[r²SCAN] Y8As3PS4 (space group R-3m): avg. Bader vol. (Y) = 15.4 Å^3, avg. Bader vol. (As) = 32.0 Å^3, avg. Bader vol. (P) = 30.5 Å^3, avg. Bader vol. (S) = 28.5 Å^3
[r²SCAN] CuAg5Au2 (space group No. 55): real part ε1 of the complex permittivity for 633 nm light = -14, optical dielectric constant (imaginary part, 633 nm) = 2.2
[r²SCAN] Ti3PtC2 (space group No. 194): V/N = 12.1 Å^3/atom
[r²SCAN] YTaB4 (space group No. 191): reflectance at 450 nm = 49 %, reflectance at 550 nm = 52 %, reflectance at 633 nm = 54 %, reflectance at 650 nm = 55 %
[r²SCAN+U+rVV10] Co(OH)2 (space group No. 12): bulk modulus B0 = 68 GPa; vs experimental value: Co(OH)2 (P-3m1): bulk modulus 73.3 GPa
[r²SCAN] Ca4RuO6 (space group No. 167): electron effective mass m* = 5.70 mₑ
[r²SCAN] Ca3Pd9AuB2 (space group No. 164): reflectance at 450 nm = 56 %, reflectance at 550 nm = 58 %, reflectance at 633 nm = 59 %, reflectance at 650 nm = 59 %
[r²SCAN] Rb3Ru2O6 (space group No. 146): electron DOS effective mass = 24 mₑ, effective density of states at the conduction band edge at 300 K = 2.9e+21 cm^-3, spacing of the two lowest conduction bands in the spin channel of the CBM = 0.00 eV, hole effective mass = 17 mₑ, valence band DOS mass = 15 mₑ, effective DOS Nv (T = 300 K) = 1.4e+21 cm^-3
[r²SCAN] Yb2Cu2In (space group No. 127) (remark: metallic, and in good metals electrons carry most of the heat): Pugh's ratio B/G = 2.39, longitudinal sound velocity vL = 3.19 km/s, transverse wave speed cT = 1.66 km/s, Debye velocity = 1.85 km/s, θD = 200 K, minimum lattice thermal conductivity = 0.48 W m⁻¹ K⁻¹
[r²SCAN+rVV10] C4H5O4NS (space group No. 2): energy separation ΔE to the next valence band = 0.20 eV
[r²SCAN] Rh6Pt (space group No. 12): stiffness coefficient c46 = 0.3 GPa
[r²SCAN] MgCu4Zn8 (space group No. 87): theoretical energy gap = 0.00 eV
[r²SCAN+rVV10] C11H11FN2OS (space group No. 2): nearest-neighbour bond length d(H–N) = 1.02 Å, nearest-neighbour bond length d(C–H) = 1.08 Å, nearest-neighbour bond length d(C–O) = 1.22 Å, nearest-neighbour bond length d(C–N) = 1.33 Å, nearest-neighbour bond length d(C–F) = 1.36 Å, closest C–C contact distance = 1.38 Å
[r²SCAN] Ru2AlSi (space group No. 123): Fermi-level DOS projected onto Ru 4d orbitals (per eV per Ru atom) = 0.67, Fermi-level DOS projected onto Al 3p orbitals (per eV per Al atom) = 0.098, Fermi-level DOS projected onto Si 3p orbitals (per eV per Si atom) = 0.098
[r²SCAN+rVV10] Cs2CdPH (space group P21/m): electron DOS effective mass = 1.4 mₑ, effective density of states at the conduction band edge at 300 K = 4.2e+19 cm^-3, energy distance from the lowest conduction band to the next = 0.00 eV, hole effective mass = 3.4 mₑ, valence band DOS mass = 8.7 mₑ, effective DOS Nv (T = 300 K) = 6.4e+20 cm^-3
[r²SCAN] KAgY2F8 (space group Pmmm): EFG tensor eigenvalue Vzz for K = -2.77 ×10²¹ V/m², (Vxx − Vyy)/Vzz at the K site = 0.05, K quadrupolar coupling constant CQ (absolute value) = 4.04 MHz, highest nuclear quadrupole resonance frequency of potassium = 2.02 MHz, EFG tensor eigenvalue Vzz for Ag = -4.57 ×10²¹ V/m², (Vxx − Vyy)/Vzz at the Ag site = 0.03
[r²SCAN] La3Ni2Si2 (space group No. 71): intraband plasma frequency = 2.39 eV, rms electron group velocity at EF = 2.54 ×10⁵ m/s, ρ·λ = 23.5 ×10⁻¹⁶ Ω m², ωp,min = 1.64 eV, maximum plasma energy ħω_p = 3.17 eV, ρ0λ along the best axis = 13.8 ×10⁻¹⁶ Ω m²
[r²SCAN] PdCuAuGa (space group No. 47): abs. cross section per particle volume (small sphere in water, 400–700 nm) = 21 μm²/μm³, abs. cross section per particle volume (small sphere in water, 700–1350 nm) = 5.6 μm²/μm³
[r²SCAN + spin-orbit coupling] Ga2O3 (space group No. 194): valence-band spin splitting = 0.00 meV, linear-in-k valence-band spin-splitting parameter = 0.00 eV Å, magnitude of the conduction-band spin splitting = 0.00 meV, spin-splitting coefficient α for conduction electrons = 0.00 eV Å
[r²SCAN] CaSc3Al8 (space group No. 156): EFG tensor eigenvalue Vzz for Ca = -0.42 ×10²¹ V/m², (Vxx − Vyy)/Vzz at the Ca site = 0.00, Ca quadrupolar coupling constant CQ (absolute value) = 0.416 MHz, highest nuclear quadrupole resonance frequency of calcium = 0.089 MHz
[r²SCAN+U] SrFePuO6 (space group No. 163): avg. Bader vol. (Sr) = 17.7 Å^3, avg. Bader vol. (Fe) = 7.8 Å^3, avg. Bader vol. (Pu) = 13.1 Å^3, avg. Bader vol. (O) = 15.6 Å^3
[r²SCAN] ThV2O6(SeO3) (space group Pbcm): stiffness coefficient c44 = 44.0 GPa, stiffness coefficient c55 = 38.4 GPa, stiffness coefficient c66 = 17.9 GPa
[r²SCAN] Au2Si (space group Pna21): D(EF) = 0.25 per eV per atom
[r²SCAN] AgAu6 (space group No. 123): abs. cross section per particle volume (small sphere in water, 400–700 nm) = 28 μm²/μm³, abs. cross section per particle volume (small sphere in water, 700–1350 nm) = 2.5 μm²/μm³